Calculated properties

When HgSc₂HfS₆ in Imma is calculated with DFT-HSE06, the calculated E$_{g}$ is 1.61 eV.
We ran DFT-HSE06 on monoclinic K$_{15}$In$_{7}$Ir$_{8}$O$_{30}$ in C2/m, #12 and found that its calculated E$_{g}$^dir is 2.74 eV and its calculated electronic band gap E$_{g}$ with SOC included is 2.58 eV.
We ran r²SCAN+rVV10 on a (310)-oriented monoclinic Zn$_{26}$SnTe$_{27}$ surface in Cm, #8 and found that its surface energy σ is 0.39 J m⁻².
In the lab, Ag2CO3 (P21/m) shows a density of 6.077 g/cm³ (given as specific gravity). When monoclinic Ag$_{2}$CO$_{3}$ is calculated with DFT-r2SCAN, the calculated density is 6.10 g/cc, the decomposition energy (negative if stable) is -83 meV atom⁻¹ and the crystal binding energy relative to isolated atoms is 4.50 eV per atom.
We ran DFT-r2SCAN on the (101) surface of PbO in I41/a and found that its surface energy σ is 0.29 J m⁻².
When triclinic CsAlAs$_{2}$Se$_{5}$ in P1, #1 is calculated with DFT-r2SCAN, the calculated density is 4.09 g/cc, the decomposition energy (negative if stable) is 10 meV atom⁻¹ and the crystal binding energy relative to isolated atoms is 3.21 eV per atom.
We ran r²SCAN+rVV10 on tetragonal Cs$_{3}$Sr$_{2}$F$_{7}$ in I4/mmm, #139 and found that its formation energy from the elements is -3.58 eV per atom.
When monoclinic YAg$_{5}$Te$_{4}$ in P2/c, #13 is calculated with DD-r²SCANH with spin-orbit coupling, the calculated E$_{g}$ is 1.33 eV.